First-principles data

(11-20) NaCl surface [P6_3/mmc] by r²SCAN → surface energy 0.2 J/m2; vs observed: NaCl (phase not stated): surface energy = 0.3 J/m² (single crystal, 77 K, fracture surface energy, in liquid nitrogen)
(0 2 1) Pb2RhNa surface [Cmcm] by r²SCAN → surface energy 0.6 J/m2
(0 0 1) stannite SnZnAg2S4 surface by r²SCAN+rVV10 → surface energy 0.5 J/m2
(0001) eitelite Na2MgC2O6 surface by r²SCAN → surface energy 0.3 J/m2
InSiS3 [P1], (01-2) surface by r²SCAN → surface energy 0.4 J/m2
Ho(TeO3)Cl [Pnma], (010) surface by r²SCAN+rVV10 → surface energy 0.6 J/m2
(1 0 -3) As16S17 surface [P2] by r²SCAN+rVV10 → surface energy 0.2 J/m2
(1 1 2) AgCs2F6 surface [I4/mmm] by r²SCAN → surface energy 0.1 J/m2